Computed values

| Formula | Space group | System | Theory | Remark | Maximum power factor divided by relaxation time at 300 K [×10¹⁰ W/(m K² s)] | Maximum power factor divided by relaxation time at 600 K [×10¹⁰ W/(m K² s)] | Maximum power factor divided by relaxation time at 900 K [×10¹⁰ W/(m K² s)] |
|---|---|---|---|---|---|---|---|
| orthorhombic Ba4 O10 Ti3 | Fmm2 | positive charge carriers (holes) | r²SCAN + SOC | - | 18 | 28 | 34 |
| tetragonal H5 Li4 Rh1 | I4/mmm | electron transport | r²SCAN + SOC | The undoped crystal's own electrons and holes change the coefficient by 10 μV/K or more up to 10²¹ per cm³ at 300 K, up to 10²¹ at 600 K and up to 10²¹ at 900 K, and the second set's often at heavier doping and lower temperature too. Those values hang on the overlap, and on giving electrons and holes the same relaxation time. r2SCAN can close a real gap | 0.017 | 0.083 | 0.16 |